Compound	Symmetry	System	Functional	Remark	B 1s core-level binding energy shift from the defect-free crystal [eV]
BN	#216	beryllium-on-boron substitution (Be_{B}), charge -1, atom: B with 4 N at 1.52 to 1.58 Å, 2.5 Å from the defect	PBEsol ΔSCF on r²SCAN geometries	such values missed their lab check, which had only other elements	-0.77